First-principles data

r2SCAN+rVV10//rev-vdW-DF2 gives adsorbed Si₃H₈ → adsorbed SiH₃SiH₂SiH₂ + adsorbed H on Co/Si-terminated CoSi(100) bearing 2.6 acac ligands per nm² (1.56 nm² cell, acac: acetylacetonate) (remark: the same calculation in rev-vdW-DF2 missed its lab check on clean surfaces' barriers; the slab's lower magnetic state isn't used; the clean surface's cell may differ in width; the clean surface's value is doubtful) a ΔΔE_TS (covered − clean, each vs. gas phase) of 2.52 eV. r2SCAN on r2SCAN+rVV10 geometries predicts that a surface O atom (bonded to H and Si, and to Nb of the adsorbate; 3.3 Å below the adsorbate-free surface's top heavy atom) beside intact adsorbed NbCl5 on (101) surface of α-cristobalite SiO₂ bearing 2.4 trimethylsiloxy and 2.4 OH groups per square nanometer (adsorbate coverage of 0.61 per nm²) (remark: one of several forms of this termination) has a ground-state partial charge on O from Bader analysis of -1.47 e and a Bader charge on O in the core-hole state, including the charge of the hole of -1.04 e. r2SCAN+rVV10 predicts that the reaction N-H* + N-Ta(NH2)4* → (N)2Ta(NH2)3* + NH3 (condensation; following N-H* + TaCl5 → N-TaCl4* + HCl and then N-TaCl4* + NH3 → N-TaCl3(NH2)* + HCl and then N-TaCl3(NH2)* + NH3 → N-TaCl2(NH2)2* + HCl and then N-TaCl2(NH2)2* + NH3 → N-TaCl(NH2)3* + HCl and then N-TaCl(NH2)3* + NH3 → N-Ta(NH2)4* + HCl; the grafted Ta is bonded to one NH of the surface) on β-Si₃N₄(0001) with respective NH₂ and NH surface densities of 6.0 and 6.0 nm⁻² (cell area 1.50 nm²) (remark: may be largely strain) has a theoretical band gap of the thin slab after the reaction step (surface states included, any gas-phase product removed) of 3.32 eV. RPBE + dilute-defect thermodynamics predicts that an added Sc atom in cubic AlSc [Pm3̄m] (in an Al site, the original Al pushed off it) (remark: not checked against measurements; may not be converged with the cell's size; may depend on the cell's size; it's magnetic in only some functionals) has a low-T effective defect formation energy, E_f^eff, for the on-stoichiometry crystal of 3.74 eV. r²SCAN gives strontium at the zinc position in SeZn a Q_Bader(Sr), q = 0 of 1.47 e. harmonic transition-state theory on optB88-vdW//rev-vdW-DF2 gives the I-elimination step cyclo[C(CH₂CH₃)(SiI₃)CHCHCHCH]* → cyclo[C(CH₂CH₃)(SiI₂)CHCHCHCH]* + I* on a CoSi₂(110) slab with Co/Si termination (remark: the same calculation in rev-vdW-DF2 missed its lab check on barriers; further bonds break past the saddle) a 200 °C forward rate constant, log10(k/s⁻¹) of 9.8, a 300 °C forward rate constant, log10(k/s⁻¹) of 10.4, a 400 °C forward rate constant, log10(k/s⁻¹) of 10.8, a common logarithm of the rate constant of the back reaction in s⁻¹ per site, at 300 °C and unit coverages of -2.5 and a log10 of the reactive sticking probability at 300 °C of 0.0. LAK on r2SCAN geometries predicts that a Ga atom (bonded to 4 O; to 5 O without the defect; 2.30 Å from the defect) at an O vacancy with one H 4.3 Å away (charge +1; as H on metal; the missing O was bonded to 1 In and 2 Ga; the metals nearest to the vacant site are Ga at 1.9 Å, In at 2.0 Å, Ga at 2.3 Å, In at 2.9 Å and Ga at 3.5 Å) in amorphous oxide of In and Ga in the atomic ratio 1:2 (remark: such values missed their lab check; a learned potential made the glass) has a ⁷¹Ga quadrupolar coupling constant C_Q of 29.5 MHz. RPBE//r2SCAN+rVV10 predicts that the etch step *Ti + *OH + HF(g) → *Ti-F + H2O(g) (HF turning OH into H2O; once the site has reacted with 1 HF) on pristine rutile TiO₂(110) (1.15 nm² supercell) (remark: not checked against measurements; sensitive to the slab's thickness) has an energy of the separated products relative to the separated reactants of 0.07 eV, a ΔE_rxn (separated reactants → separated products, most favourable site found) of -0.49 eV and an E(adsorbed products) − E(separated reactants) of -0.68 eV. PBEsol on r2SCAN geometries gives substitutional P on the Ta site in amorphous TaB₂ (site average) (remark: not checked against measurements; a learned potential made the glass; sites were chosen for an easy hop of the host's atom) an energy barrier for hopping into an adjacent Ta vacancy of 0.50 eV. PBE0-D3(BJ)//ωB97X-D3(BJ) predicts that the encounter complex in the gas-phase protolytic reaction of TaBr₅ with CH₃CH₂OH yielding Ta(CH₃CH₂O)Br₄ and HBr (multiplicity = 1) (remark: not checked against measurements) has an enthalpy minus the summed enthalpies of the isolated reactants, all at 298 K of -83.0 kJ/mol. ωB97M-V/SMD//B3LYP-D4 with no outer waters predicts that aqueous [FeBr2(H2O)4]⁺ (octahedral, sextet) has a q_IAO(Fe) of 1.74 e, an average Br ligand charge (IAO) of -0.60 e, an average IAO charge per water ligand of 0.11 e, an IAO partial charge of the most positively charged hydrogen atom of 0.445 e and an electron spin population at the iron centre of 4.23. rev-vdW-DF2 gives the reaction N2H4* → NH2NH* + H* on Mo(321) precovered with 10.8 F per nm² (1.11 nm² cell) (remark: not checked against measurements; the layer rearranges into a higher form than its reference, and a lower one may exist) a ΔrE for separately adsorbed species of -0.35 eV. ωB97M-V/C-PCM//B3LYP-D4 gives aqueous-phase Ge–O bond scission in the cluster model Ge(GeH₃)₂(OH)–OGeH₃ of native GeOx, etchant HF (3 extra explicit H2O, [etchant] = 1 M, associative pathway) (remark: this method missed its lab check; the change with temperature is unreliable) a log10 k (Eyring, per bond, k in s⁻¹, 80 °C, 1 M etchant) of 3.5. r2SCAN on HSE06 geometries predicts that mercury at the tin position in tetragonal rutile O₂Sn (charge -1, spin 1/2, about C2h symmetry, nucleus: O with 2 Sn at 2.03 Å and 1 Hg at 2.14 Å, 2.14 Å from the atom with the most spin, mean of 2 alike) (remark: in a test radical the isotropic part was over 25% off the all-electron value) has a Fermi contact hyperfine coupling a_iso of ¹⁷O of -77.1 MHz and a ¹⁷O anisotropic HFCC A_aniso (A∥ = A_iso + 2A_aniso) of -25.0 MHz. LAK with a full core hole on r2SCAN geometries gives an O atom (neighbours Ga at 1.83 Å (which has 4 O), Ga at 1.87 Å (4 O), Ga at 1.91 Å (5 O); 3.2 Å from the defect) at an O vacancy (charge +2; the missing O was bonded to 3 Ga; nearest metals Ga at 1.8 Å, Ga at 2.1 Å, Ga at 2.4 Å, Ga at 2.8 Å and Ga at 3.3 Å) in Ga₂O₃ in the amorphous phase (1 eV broadening, energies calibrated against the measured ZnO peak) (remark: such values missed their lab check; a learned potential made the glass; the structure isn't a minimum in HSE06; includes a lasting rearrangement of the glass) an oxygen K-edge XAS onset (0.25 Mb cross-section threshold) of 533.07 eV, an intensity-weighted mean energy of the O K-edge absorption (528–548 eV) of 539.00 eV and a photon energy hν of the single maximum in the O K-edge photoabsorption cross-section of 534.8 eV. LAK ΔSCF on r2SCAN geometries gives an O atom (neighbours Ga at 1.88 Å (which has 4 O), Ga at 1.90 Å (4 O), Ga at 1.95 Å (2 O); 3.16 Å from the defect) at an O vacancy holding one H (charge -1; as H on metal; the missing O was bonded to 3 Ga; nearest metals Ga at 1.5 Å, Ga at 2.1 Å, Ga at 2.4 Å, Ga at 3.7 Å and Ga at 3.8 Å) in amorphous multicomponent oxide with In, Ga and Zn cations in a mole ratio of 1:4:1 (remark: not checked against measurements; a learned potential made the glass; metals trap two of the electrons, and in HSE06 such forms are almost never as stable as charge +1; without the cell's charged background, about 0.2 eV higher per unit of positive charge) a XPS chemical shift ΔEb of the O 1s level relative to its mean in the defect-free film of 0.12 eV. HSE06 predicts that In on Ge's site next to In on Ge's site in diamond-cubic Ge [Fd-3m] (net spin 1 μB at charge -1 and 0 μB at charge -2) (remark: the pair isn't bound at some charges; such values missed their lab check) has a PL FWHM (0 K, hole capture, initial charge -2) of 0.11 eV. DD-PBE0 on HSE06 geometries gives the carbon–fluorine complex (C_O–F_O) in c-In₂O₃ (charge 0, spin 1/2, about C1 symmetry, nucleus: In with 1 C at 2.11 Å and 4 O at 2.14 to 2.28 Å, 2.11 Å from the atom with the most spin) (remark: this charge is never the stable one; the isotropic part lacks core polarization) an isotropic part of the ¹¹⁵In hyperfine interaction of -245 MHz and a b(¹¹⁵In) (A∥ = a + 2b) of 9.96 MHz. r2SCAN ΔSCF gives the cadmium–phosphorus complex (Cd_In–P_In) in InP (charge +1, atom: In with 4 P at 2.54 to 2.66 Å, 4.1 Å from the defect) (remark: such values missed their lab check, which had only other elements; one k-point can split like atoms by about 0.3 eV) an In 3d core-level binding energy shift from the defect-free crystal of 0.39 eV, an In 3d initial-state CLS vs. defect-free bulk of 0.40 eV and a final-state contribution to the In 3d core-level shift relative to the perfect crystal of -0.01 eV. HISS gives B on Si's site near the interface of pseudomorphic Si0.75Ge0.25 on Si(001) (3.4 Å into the Si from interface 1) (remark: one site in one model; shallow levels aren't counted) a lowest-energy charge state over the entire Si₀.₇₅Ge₀.₂₅ bandgap of -1 e. RPBE//rev-vdW-DF2 gives the reaction Rh(EtCp)(chd)(g) + 7/2 N2H4(g) → Rh(s) + C6H6(g) + 7 HCN(g) + 9 H2(g) (chd: 1,3-cyclohexadiene) (remark: this method missed its lab check, putting depositions too far uphill) a reaction energy (electronic) of 6.90 eV, a free energy of reaction, ΔGr, at 200 °C and a partial pressure of 1 bar for each gas of -3.91 eV, a free energy of reaction, ΔGr, at 300 °C and a partial pressure of 1 bar for each gas of -5.65 eV and a free energy of reaction, ΔGr, at 400 °C and a partial pressure of 1 bar for each gas of -7.42 eV. B3LYP-D4/C-PCM gives the sixth transition state in the aqueous cleavage of the Si-N bond of Si(NH2)2(OH)-NHSiH3 (a cluster model of silicon nitride) by HF (2 further explicit waters, etchant at 1 mol/L, associative path; at this point: H transfer) a Si(central)–N(leaving) bond length of 1.988 Å and an imaginary frequency (absolute value) of 987 cm^-1. RPBE//rev-vdW-DF2 gives CHNH₂* → CHNH* + H* on the Si-terminated Mo₅Si₃(110) surface (remark: not checked against measurements) a ΔrE for separately adsorbed species of -0.25 eV. ωB97M-V/SMD//B3LYP-D4 predicts that the second intermediate in the cleavage of the Ta–O bond of the Ta₂O₅ cluster model TaO(OH)₂-OTaO(OH)₂ by H₂PO₄⁻ in aqueous solution (3 further explicit waters, etchant at 1 mol/L, a path on which the metal first binds the new group; at this point: with the bond whole and a new group other than water on the metal) has a Ta(central)–O(leaving) Wiberg index of 0.46. DD-PBE0 on HSE06 geometries gives the oxygen–yttrium complex (O_N–Y_Al) in AlN (charge 0, spin 1/2, about C1 symmetry, nucleus: Al with 4 N at 1.85 to 1.90 Å, 5.37 Å from the atom with the most spin) (remark: this charge is never the stable one; the isotropic part lacks core polarization) an a_iso(²⁷Al) of 14.2 MHz and a ²⁷Al anisotropic hyperfine constant b (A∥ = a + 2b) of 0.74 MHz. r²SCAN predicts that an O atom (bonded to 2 Ga and 1 Zn; 2.70 Å from the defect) at an O vacancy holding one H (charge -1; as H on metal; the missing O was bonded to 2 Ga and 1 Zn; nearest metals Ga at 1.5 Å, Ga at 1.7 Å, Zn at 2.1 Å, Zn at 3.2 Å and Zn at 3.4 Å) in amorphous multicomponent oxide with In, Ga and Zn cations in a mole ratio of 1:1:2 (remark: not checked against measurements; a learned potential made the glass; metals trap two of the electrons, and in HSE06 such forms are almost never as stable as charge +1; without the cell's charged background, about 0.2 eV higher per unit of positive charge; with the core hole its sign may differ) has an O 1s BE shift (initial state only) vs. mean O BE of the defect-free film of 0.19 eV and an initial-state O 1s core-level binding energy shift relative to the same atom in the defect-free structure of -0.22 eV. G0W0@ωB97X-D3(BJ)//ωB97X-D3(BJ) gives gaseous TaCl4(OCH2CF3) (name: tetrachloro(2,2,2-trifluoroethoxo)tantalum) (remark: not checked against measurements) a negative of the energy of occupied level 13 relative to vacuum, counted from the highest, degenerate levels grouped of 15.7 eV, a negative of the energy of occupied level 14 relative to vacuum, counted from the highest, degenerate levels grouped of 15.9 eV, a negative of the energy of occupied level 15 relative to vacuum, counted from the highest, degenerate levels grouped of 17.1 eV, a negative of the energy of occupied level 16 relative to vacuum, counted from the highest, degenerate levels grouped of 17.4 eV, a negative of the energy of occupied level 17 relative to vacuum, counted from the highest, degenerate levels grouped of 17.7 eV and a negative of the energy of occupied level 18 relative to vacuum, counted from the highest, degenerate levels grouped of 19.6 eV. r²SCAN gives an O atom (bonded to 3 In and 1 Ga; 3.17 Å from the defect) at interstitial H (charge -1; as H on metal; nearest metals Zn at 1.6 Å, In at 1.9 Å, In at 2.8 Å, Ga at 3.1 Å and In at 3.4 Å) in amorphous In-Ga-Zn oxide (In:Ga:Zn = 3:2:1) (remark: not checked against measurements; a learned potential made the glass; usually not the lowest form at this charge; includes a lasting rearrangement of the glass; without the cell's charged background, about 0.2 eV higher per unit of positive charge; with the core hole its sign may differ) an O 1s BE shift (initial state only) vs. mean O BE of the defect-free film of 0.36 eV and an initial-state O 1s core-level binding energy shift relative to the same atom in the defect-free structure of -0.05 eV. PBEsol ΔSCF on r2SCAN+rVV10 geometries gives a surface O atom (bonded to Zn, and to Mo of the adsorbate; 0.9 Å above the adsorbate-free surface's top heavy atom) beside intact adsorbed MoF6 on fluorinated ZnO(101̄0) (wurtzite) with F at 11.9 per nm² (adsorbate coverage of 0.75 per nm²) (remark: its lab check passed, but had no case like this; the surface is metastable, as it has a lower form; partly dissociated, with a bond stretched by over 18%; at best metastable, as a reacted form is lower; a bond of the surface opens; less sure, as electrons probably drifted into a level that the hole pulls down) an O 1s binding energy (referenced to the vacuum level of the adsorbate-free surface, calibrated to one measured line) of 538.40 eV and an O 1s binding energy shift relative to the substrate peak of 1.21 eV. PBEsol on r2SCAN geometries predicts that Ir in solid solution in cubic CTi [Fm3̄m] (element-rich limits at μi = μi(pure element) or where a vacancy formation energy reaches zero, other compounds neglected) (remark: the same calculation in r2SCAN missed its lab check) has an equilibrium activation energy for diffusion by the Ti vacancy mechanism, relative to its most stable site (Ti-rich limit) of 10.83 eV, an equilibrium activation energy Q for diffusion via C vacancies in the Ti-rich limit, measured from its lowest-energy site of 4.66 eV, an equilibrium activation energy Q for diffusion via Ti vacancies in the C-rich limit, measured from its lowest-energy site of 10.16 eV and an equilibrium activation energy for diffusion by the C vacancy mechanism, relative to its most stable site (C-rich limit) of 6.66 eV. r²SCAN predicts that an O atom (bonded to 3 In and 1 Zn; 3.39 Å from the defect) at interstitial H (charge -1; as a hydroxyl; nearest metals Zn at 2.5 Å, In at 2.6 Å, In at 2.6 Å, Ga at 2.6 Å and In at 2.9 Å) in amorphous multicomponent oxide with In, Ga and Zn cations in a mole ratio of 3:1:1 (remark: such values missed their lab check; a learned potential made the glass; metals trap two of the electrons, and in HSE06 such forms are almost never as stable as charge +1; includes a lasting rearrangement of the glass) has a C_Q(¹⁷O) of 1.82 MHz and an asymmetry ηQ of the quadrupole coupling tensor of 0.76. rev-vdW-DF2 gives Ni(CH₂CHCH₂)₂/H-covered δ-Ni₂Si(100) (b < a < c, Ni-terminated, 7.6 H/nm²) (supercell area of 1.05 nm²) a shortest Ni-Si distance (adsorbate Ni, surface Si) of 2.29 Å, a shortest Ni_ads–Ni_surf distance of 2.63 Å, a shortest C-Ni distance (adsorbate C, surface Ni) of 2.03 Å, a d_max(C-C) within the adsorbate of 1.46 Å and a longest Ni-C bond length in the adsorbate of 2.13 Å.